DFT results

crystal, space group, system, method, result
CoMn4N4, #139, -, DFT-r2SCAN, calculated VBM–CBM gap 0.00 eV
Ti4C2O, C2/m, (201) surface, DFT-r2SCAN, WF 3.71 eV
CaCdAlSiAs, P3m1, -, DFT-r2SCAN, shallow-donor binding energy in the hydrogenic effective-mass approximation 13.4 meV; a_B* of a hydrogen-like donor 23.6 Å; ε_static (point-charge screening) 21.1
KGdSiO4, #62, -, "PBEsol, at the ground state's structure", estimated depth of the Ce³⁺ 5d level below the conduction band edge 0.14 eV